First-principles data

MgSn2O5 (Cmc21, orthorhombic), neutral V(O) (site 3 of 5), 32-atom cell, from the pure elements
functional: HSE06 hybrid DFT
defect formation energy: 4.20 eV

TiWMoAl (F-43m, cubic), neutral V(W), 32-atom cell, from the pure elements
functional: DFT (PBEsol)
defect formation energy: 1.75 eV

BaPd3Ga2 (P6/mmm, hexagonal), neutral V(Ba), 36-atom cell, from the pure elements
functional: rev-vdW-DF2
remark: doubtful: it includes the strain energy of another functional's geometry
defect formation energy: 2.23 eV

CaPd4Al6 (P-6m2, hexagonal), neutral V(Pd) (9-fold site), 33-atom cell, from the pure elements
functional: DFT (PBEsol)
defect formation energy: 2.52 eV

ordered In0.5Al0.5As0.25Sb0.75 (P1, triclinic), neutral Sb(As), 32-atom cell, from the pure elements
functional: DFT (PBEsol)
defect formation energy: 0.26 eV

Ag9In2Bi (P4/mmm), neutral Ag vacancy (site 1 of 4), 24-atom cell, from the pure elements
functional: r2SCAN+D4
defect formation energy: 0.55 eV

Ta3V4Sn (P4/mmm, tetragonal), neutral v(Ta) (site 3 of 3), 32-atom cell, from the pure elements
functional: DFT-LDA
remark: doubtful: it includes the strain energy of another functional's geometry
defect formation energy: 3.71 eV

MgPt6Sn (P4/mmm, tetragonal), neutral V(Sn), 32-atom cell, from the pure elements
functional: MS0
remark: doubtful: it includes the strain energy of another functional's geometry
defect formation energy: 3.26 eV

NiV2F12 (P-1, triclinic), neutral Ni(V), 45-atom cell, from the pure elements
functional: r2SCAN+rVV10
remark: doubtful
defect formation energy: 9.18 eV

Hf3Zr3IrSb2 (P31m, trigonal), neutral V(Hf), 27-atom cell, from the pure elements
functional: PET-OMat-S (machine-learned potential)
defect formation energy: 2.17 eV

Mn2Au3Al (P4mm, tetragonal), neutral V(Al), 24-atom cell, from the pure elements
functional: HSE06 hybrid DFT
remark: doubtful: it includes the strain energy of another functional's geometry
defect formation energy: 0.74 eV

MgMnBi2S4Cl2 (C2/m, monoclinic), neutral V(Cl), 30-atom cell, from the pure elements
functional: r2SCAN+rVV10
remark: not the ground state
defect formation energy: 3.95 eV